Computed values

PET-OMat-S (machine-learned potential) run on BaCaW2O8 (space group I-4) finished: polycrystalline transverse sound velocity = 2.018 km/s, Debye temperature Θ_D from the average sound velocity = 269.0 K
PBEsol run on InGa2Bi3 (space group P3m1), neutral Bi vacancy (next to 4 Ga), 24-atom cell finished: density of states within about 0.4 eV of the Fermi energy = 0.254 states/eV per atom
PBE run on (101)-oriented tetragonal BaFe₂As₂ surface, d_slab = 3.8 Å (remark: doubtful) finished: density of states within about 0.2 eV of the Fermi energy = 0.978 states/eV per atom
HSE06@PBE run on (010)-oriented ordered Cd₀.₂₅Hg₀.₂₅Zn₀.₅S surface (space group Cm, monoclinic), d_slab = 3.9 Å finished: valence band maximum below the vacuum level = 6.90 eV
PBE run on ZrO₂ (space group Pnma, orthorhombic), Nb_Zr, 1-in-8 replacement (remark: doubtful) finished: largest local magnetic moment (spin contribution) = 0.614 μB
PBE run on (001)-oriented rock-salt LuN surface, d_slab = 7.1 Å finished: avg. NN distance r_NN = 2.305 Å, vertical distance between the film's topmost and bottommost nuclei = 4.622 Å, minimum atomic pair distance r_min = 2.300 Å
PBE run on TaNbC2 (space group P-6m2), (11-20) surface, 7.6 Å film finished: vacuum work function = 3.81 eV
PBE+D3 run on AgCuAs2S2 (space group Pmn21), (100) surface, 5.8 Å film finished: valence band maximum below the vacuum level = 5.05 eV